Calculated properties

## AgPbBr3 in Pm, biaxially strained by -1.2% in the (001) plane
PBEsol+D3(BJ) results
calculated E_gap: 2.18 eV